Simulation summary

1. PtAg2F6 (R-3), hole transport: r²SCAN + spin-orbit coupling (remark: The holes are so heavy that they may hop rather than move in bands, which the calculation assumes) highest power factor over relaxation time (300 K) 8.3 ×10¹⁰ W/(m K² s), highest power factor over relaxation time (600 K) 7.5 ×10¹⁰ W/(m K² s), highest power factor over relaxation time (900 K) 6.8 ×10¹⁰ W/(m K² s)
2. Al4BaO7 (C2/c), hole transport: r²SCAN + spin-orbit coupling highest power factor over relaxation time (300 K) 15 ×10¹⁰ W/(m K² s), highest power factor over relaxation time (600 K) 20 ×10¹⁰ W/(m K² s), highest power factor over relaxation time (900 K) 24 ×10¹⁰ W/(m K² s)
3. bismuth oxysulfide (Pnnm), CB electrons: r²SCAN + spin-orbit coupling (remark: The undoped crystal's own electrons and holes change the coefficient by 10 μV/K or more up to 10¹⁸ per cm³ at 900 K, and the second set's often at heavier doping and lower temperature too. Those values hang on the gap, and on giving electrons and holes the same relaxation time. r2SCAN usually makes a gap too narrow. HSE06 gives these bands a gap of 1.25 eV) highest power factor over relaxation time (300 K) 3.5 ×10¹⁰ W/(m K² s), highest power factor over relaxation time (600 K) 11 ×10¹⁰ W/(m K² s), highest power factor over relaxation time (900 K) 23 ×10¹⁰ W/(m K² s)
4. Li2UO4 (Pnma), electrons: r²SCAN + spin-orbit coupling (remark: The electrons are so heavy that they may hop rather than move in bands, which the calculation assumes) highest power factor over relaxation time (300 K) 5.3 ×10¹⁰ W/(m K² s), highest power factor over relaxation time (600 K) 3.1 ×10¹⁰ W/(m K² s), highest power factor over relaxation time (900 K) 2.3 ×10¹⁰ W/(m K² s)
5. CaGe2O5 (P-1), holes: r²SCAN + spin-orbit coupling highest power factor over relaxation time (300 K) 14 ×10¹⁰ W/(m K² s), highest power factor over relaxation time (600 K) 20 ×10¹⁰ W/(m K² s), highest power factor over relaxation time (900 K) 20 ×10¹⁰ W/(m K² s)
6. alpha-boron oxide, hole transport: r²SCAN + spin-orbit coupling (remark: The holes are so heavy that they may hop rather than move in bands, which the calculation assumes) highest power factor over relaxation time (300 K) 15 ×10¹⁰ W/(m K² s), highest power factor over relaxation time (600 K) 18 ×10¹⁰ W/(m K² s), highest power factor over relaxation time (900 K) 20 ×10¹⁰ W/(m K² s)
7. molybdenum trioxide (Pc), CB electrons: HSE06 + spin-orbit coupling highest power factor over relaxation time (300 K) 20 ×10¹⁰ W/(m K² s), highest power factor over relaxation time (600 K) 42 ×10¹⁰ W/(m K² s), highest power factor over relaxation time (900 K) 53 ×10¹⁰ W/(m K² s)
8. LaSeO3F (P2_1/m), hole transport: r²SCAN + spin-orbit coupling highest power factor over relaxation time (300 K) 10 ×10¹⁰ W/(m K² s), highest power factor over relaxation time (600 K) 23 ×10¹⁰ W/(m K² s), highest power factor over relaxation time (900 K) 31 ×10¹⁰ W/(m K² s)